Simulation summary

reaction 3 Rh(CH2CHCH2)(CO)2(g) + 4 SiH4(g) → Rh3Si4(s) + 3 CH3CHCH2(g) + 6 CO(g) + 13/2 H2(g) by CCSD(T) with measured sublimation enthalpies and rev-vdW-DF2's formation energy of the solid => reaction enthalpy at 298 K -6.19 eV
adsorbed tantalum cluster of 3 atoms on single-layer WS₂, most stable structure located, not reacted with the substrate by rev-vdW-DF2 (remark: the same calculation in r2SCAN+rVV10 missed its lab check; rests on an intact structure that is metastable against reacting with the surface) => per-atom dissociation energy of the supported cluster into isolated adatoms 2.54 eV, per-atom energy with the bulk metal as zero 3.47 eV, per-atom atomization energy of the supported cluster, to free atoms and the bare surface 4.79 eV
non-crystalline InGaZnO₄, O atom (bonded to 1 In, 1 Ga and 2 Zn; 3.17 Å from the defect) at interstitial H (charge -1; as a hydroxyl; nearest metals Zn at 2.4 Å, In at 2.6 Å, In at 2.6 Å, Zn at 2.8 Å and In at 3.2 Å) by LAK on r²SCAN geometries (remark: such values missed their lab check; a learned potential made the glass; it may ionize in a larger cell; metals trap two of the electrons, and in HSE06 such forms are almost never as stable as charge +1; includes a lasting rearrangement of the glass) => ¹⁷O QCC (C_Q) -1.15 MHz
SiC in P6₃mc, no. 186, substitutional F on the C site at the Si core of the basal 30° Shockley partial dislocation, 4H polytype, Burgers vector 1/3⟨1-100⟩, line along ⟨11-20⟩, glide plane (0001), core structure: glide set, with its core atoms paired along the line, one defect per 12.3 Å of line by DFT (r2SCAN) => nearest-neighbour distance of F in the bulk, charge state +1 1.79 angstrom, q_Löwdin(F), bulk, defect charge +1 -0.42 e
the gas-phase dissociative ionization e⁻ + TeEtCl → TeCl + C2H5⁺ + 2 e⁻ by PBE0-D3(BJ)//ωB97X-D3(BJ) (remark: not checked against measurements) => thermodynamic energy threshold E_thr at 0 K 10.31 eV
amorphous HfO₂ surface with an OH density of 6.7 nm⁻², reaction [C4H4N]* + HfCl4 → Cl* + [C4H4N]HfCl3 at a full inhibitor layer of pyrrole (bound by pyrrole + OH* → C4H4N* + H2O; 3.3 per nm²), 1.19 nm² surface unit cell by r²SCAN+rVV10 (remark: not checked against measurements; in the adsorbed product the ligand only bridges to the surface; one patch of a glass that a learned potential made; other bonds change too) => reaction energy to the adsorbed products, relative to the separated reactants -0.95 eV
F-loss channel forming ZrF₃(NH₃)⁻ in DEA to gaseous ZrF₄(NH₃) by PBE0-D3(BJ)//ωB97X-D3(BJ) (remark: not checked against measurements) => thermodynamic energy threshold E_thr at 0 K 6.18 eV
GaN, manganese replacing gallium, M_tot = 4 μ_B at q = 0, M_tot = 5 μ_B at q = -1 by DD-r²SCAN => acceptor ionization energy (0/−) 1.76 eV, transition level ε(0/−) measured down from the CBM 1.93 eV; vs lab value: GaN (P63mc): defect level above the valence band 1.8 eV (for Mn, acceptor ionization energy), defect level below the conduction band 1.9 eV (film, for Mn, acceptor, optical absorption threshold)
α-cristobalite SiO2(101) with 4.9 single silanols per nm², Hf atom (in Cl2H3HfN2; bonded to 2 N and 2 Cl, and to 2 O of the surface) of the adsorbed product of the step O-HfCl3* + N2H4 → O-HfCl2(NHNH2)* + HCl (earlier: HfCl4 binds at O-H and loses Cl as HCl), coverage 0.61 per nm² by PBEsol ΔSCF on r²SCAN+rVV10 geometries (remark: its lab check passed, but had no case like this; its calibration, in a metal, may not carry over; the product may have lower forms; less sure for a transition metal in a compound) => EB(Hf 4f7/2) (adsorbate-free surface E_vac = 0, calibrated to one experimental line) 22.23 eV
gas-phase dissociation Rh(NH2)(chd)⁻ → Rh(chd)⁻ + NH2, chd: 1,3-cyclohexadiene by ωB97M-V//ωB97X-D3(BJ) (remark: not checked against measurements) => fragmentation energy at 0 K 3.48 eV
[MoO₂F₂(H₂O)₂]⁰(aq), singlet state, octahedral geometry by B3LYP-D4/C-PCM with 12 explicit outer waters => average first-shell Mo–F distance 1.903 angstrom, d_avg(Mo=O) 1.702 angstrom, d_avg(Mo–OH₂) 2.289 angstrom, number of H-bonds donated by the solute to the outer waters 4, hydrogen-bond number NHB (donor: outer waters, acceptor: solute) 4
bare Cu(111) vs. methylated a-SiO₂ as a SiOCH model (2.8 nm⁻² Si-CH₃, 1.4 nm⁻² OH), initial uptake of bis(ethylcyclopentadienyl)ruthenium after the inhibitor (tert-butyl)(dimethylamino)dimethylsilane (100 Pa; a full layer wherever it stays), p_precursor = 10 Pa by transition-state theory on r²SCAN+rVV10 (no better than guessing on published processes) (remark: this method missed its lab check on sticking probabilities; first steps on ideal surfaces, not a film's selectivity; one patch of a glass that a learned potential made; the limits are for a further step that takes 1 s or no time; the slab may have a lower form; this approach missed its lab check on selectivity; uptake on Cu(111) may be too high; uptake on SiOCH may be too high) => lower estimate of log10 of the relative uptake rate, Cu(111) vs. SiOCH, at T = 150 °C 26.6, upper estimate of log10 of the uptake rate on Cu(111) relative to SiOCH at 150 °C 29.1
alpha-Al₂O₃, iron replacing aluminum by DD-RSH-CAM (remark: less sure for a partly filled d or f shell; the host's gap may be too wide; this method missed its lab check) => transition level ε(+/0) measured from the VBM 1.52 eV, donor ionization energy (+/0) 8.46 eV, acceptor ionization energy (0/−) 5.83 eV, transition level ε(0/−) measured down from the CBM 4.15 eV
gas-phase dissociative electron attachment e⁻ + MoCl5(SMe) → MoCl5 + SMe⁻ by ωB97M-V//ωB97X-D3(BJ) (remark: not checked against measurements; spin-contaminated) => thermodynamic energy threshold E_thr at 0 K -1.08 eV
B–As pair (neutral atoms, isolated), lowest state identified, spin-unrestricted SCF by scalar-relativistic r²SCAN => ⟨S²⟩ at 0.8 Å 0.00, ⟨S²⟩ at 0.9 Å 0.00, ⟨S²⟩ at 1 Å 0.00, ⟨S²⟩ at 1.1 Å 0.00, ⟨S²⟩ at 1.2 Å 0.00, ⟨S²⟩ at 1.3 Å 0.00
gaseous BH2F, name: fluoroborane by ωB97X-D3(BJ) => mode 1 harmonic frequency (6 modes sorted low to high) 1018 cm^-1, mode 2 harmonic frequency (6 modes sorted low to high) 1085 cm^-1, mode 3 harmonic frequency (6 modes sorted low to high) 1179 cm^-1, mode 4 harmonic frequency (6 modes sorted low to high) 1357 cm^-1, mode 5 harmonic frequency (6 modes sorted low to high) 2587 cm^-1, mode 6 harmonic frequency (6 modes sorted low to high) 2690 cm^-1
InF₂⁺ + H + 2e⁻ channel in electron ionization of gaseous InHF₂ by B2GP-PLYP-D3(BJ)//ωB97X-D3(BJ) (remark: not checked against measurements) => thermodynamic energy threshold E_thr at 0 K 11.87 eV
Ne–La pair (neutral atoms, isolated), lowest state identified, spin-unrestricted SCF by scalar-relativistic CCSD(T) (remark: unlike r2SCAN's) => Nα − Nβ at R = 0.5 Å 1, Nα − Nβ at R = 2.8 Å 1, Nα − Nβ at R = 3 Å 1
HF₂⁻-induced splitting of the Hf–N bond in the oxidized hafnium nitride surface model Hf(OH)₃-NHHf(OH)₃ under aqueous conditions, 3 additional explicit H₂O, etchant at 1 mol L⁻¹, path starting with binding of the new group at the metal center by LC-ωPBE-D3(BJ)/SMD//B3LYP-D4 (remark: this method missed its lab check; the metal has fewer neighbors than in many solids, so may react far more easily than its film; the metal may hold too few waters; ωB97M-V's barriers on metals are below measured ones; forms with a further bridge, which can be much lower, were left out) => largest free energy barrier at 25 °C measured from the reactants or any preceding on- or off-pathway minimum 97.9 kJ mol⁻¹, log10 k (Eyring, per bond, k in s⁻¹, 25 °C, 1 M etchant) -4.4
gaseous Mo(OAc)3⁺, triplet, cation of: tris(acetato)molybdenum by PBE0-D3(BJ)//ωB97X-D3(BJ) (remark: the singlet is spin-contaminated, so the true gap is probably about twice this) => E(singlet) − E(triplet) 0.39 eV
the aqueous conversion of [GeCl3(OH)2]⁻ (trigonal bipyramidal, singlet) to [GeCl3(OH)2(H2O)]⁻ (octahedral, singlet), balanced by liquid water by r²SCAN-D4/SMD//B3LYP-D4 with no outer waters (remark: not checked against measurements) => standard Gibbs free energy change at 25 °C 26.0 kJ mol⁻¹
originally adsorbate-free Si(100) with buckled dimer rows in p(2×2) order, with 1.7 H nm⁻² added by adsorption, reaction 1/2 H2(g) → H(surface), surface unit cell of 1.18 nm² by r²SCAN+rVV10 (remark: this method missed its lab check on metals) => average reaction energy from zero to this coverage -1.05 eV
N–Zn pair (neutral atoms, isolated), most stable electronic state found, E = 0 for the dissociated atoms by scalar-relativistic CCSD(T) (remark: not checked against measurements; less sure, as one determinant describes the pair poorly) => interaction energy ΔE_int at 1.5 Å 2.167 eV, interaction energy ΔE_int at 1.6 Å 1.271 eV
Cl at the Σ17 (410)[001] symmetric tilt grain boundary in fcc Cu, 1.26 solutes per nm² of boundary by DFT (r2SCAN) (remark: this method missed its lab check) => lowest segregation energy E_seg,min with respect to the most stable solute site in bulk Cu (negative if bound) -1.29 eV